Computed values

Formula & System & Functional & Remark & Bader charge of Mo (ground state) [e] & Bader charge of Mo (with the core hole, counting its charge) [e] \\
\hline
Mo(110), with half a layer of O in threefold hollows (2×1) & surface Mo atom (bonded to O and 10 Mo, and to Br of the adsorbate; 1.1 Å below the adsorbate-free surface's top heavy atom) beside reacted HBr (split into Br (on Mo) and H (on Mo)), coverage 0.89 per nm² & r²SCAN on r²SCAN+rVV10 geometries & other products may be lower & 0.46 & 0.01 \\